DFT-PBEsol run on ScAl [No. 221], randomly placed Sc atoms on Al sites, 12% of Al sites or 6.1 defects per 100 total sites, initial magnetic moments parallel (remark: relaxed without spin) finished: theoretical density = 3.17 g/cm^3, volume change relative to the perfect crystal with the same number of lattice sites (uncertainty at least 0.5 percentage points) = 3.3 %
rev-vdW-DF2 run on solid AlCe(OtBu)7, molecular crystal, space group R3, 1 formula unit per primitive cell finished: calculated density = 1.259 g/cm^3, lattice constant a = 15.387 Å, lattice constant c = 13.103 Å, lowest optical phonon frequency at Γ = 21 cm-1